Computed values

PBE gives LaTaO4 (space group C2/c) an average bond length from La to its 8 closest atoms of 2.520 angstrom.